Simulation summary

Q: What does r2SCAN+rVV10 give for a full inhibitor layer of acetylacetone (enol) (bound by Hacac + OH* → C5H7O2* + H2O) on amorphous HfO2 with 6.7 OH per nm² (1.19 nm² cell, 3.3 molecules per nm²) (remark: one patch of a glass that a learned potential made)?
A: The average O-Hf distance in the surface bonds is 2.26 angstrom, the mean q$_B$ of the largest adsorbed fragment of each molecule is -0.76 e and the change in the cell's dipole moment from the uninhibited surface (positive if its positive end points outward) is 1.09 e Å.